Calculated properties

* wurtzite GaN (P6_3mc), Fe_Ga–H_i pair, charge 0, spin 2, about Cs symmetry, nucleus: Ga with 4 N at 1.93 to 1.96 Å, 2.75 Å from the atom with the most spin, mean of 2 alike: HSE06 ⁶⁹Ga quadrupole coupling constant -7.01 MHz, ηQ 0.53, N↑ − N↓ in the atom's Voronoi cell 0.001 electrons, integrated s spin density inside the atomic PAW sphere 0.001 electrons, PAW-sphere p spin population of the atom 0.001 electrons, d-orbital spin population in the atom's PAW sphere 0.002 electrons
* InGaZnO4 (P2/m), W_In–v_In pair, Ga and Zn ordered in rows, charge +2, spin 1, on the In site with 6 O at a mean 2.19 Å and the In site with 6 O at a mean 2.19 Å, about C2 symmetry, nucleus: Ga with 5 O at 1.87 to 2.21 Å, 3.83 Å from the atom with the most spin, mean of 2 alike: HSE06 ⁶⁹Ga quadrupole coupling constant 12.0 MHz, ηQ 0.02, N↑ − N↓ in the atom's Voronoi cell 0.000 electrons
* β-Ga2O3, point defect Mg_Ga, charge 0, spin 1/2, on the Ga site with 6 O at a mean 2.00 Å, about C1 symmetry, nucleus: Ga with 4 O at 1.81 to 1.86 Å, 3.29 Å from the atom with the most spin: DD-PBE0 on HSE06 geometries ⁶⁹Ga quadrupole coupling constant 18.1 MHz, N↑ − N↓ in the atom's Voronoi cell -0.002 electrons
* alpha-quartz SiO2 (P3221), Ga on Si's site, charge +1, spin 1, about C1 symmetry, nucleus: Ga with 4 O at 1.74 to 1.93 Å, part of the defect, 1.89 Å from the atom with the most spin: HSE06 (remark: HSE06, which gave the structure, may spread the hole too far) ⁶⁹Ga quadrupole coupling constant -57.6 MHz, ηQ 0.57, N↑ − N↓ in the atom's Voronoi cell -0.013 electrons, integrated s spin density inside the atomic PAW sphere -0.009 electrons, PAW-sphere p spin population of the atom -0.019 electrons, d-orbital spin population in the atom's PAW sphere 0.007 electrons